First-principles data

Compound	Space group	Method	Mean distance from the P site to its 3 nearest neighbours [Å]
monoclinic BaBiPS4	No. 12	DFT (r2SCAN)	2.014
monoclinic PS2	No. 5	HSE06+D3	2.123
Sr2Fe2BiPN	Cm	DFT (PBEsol)	2.265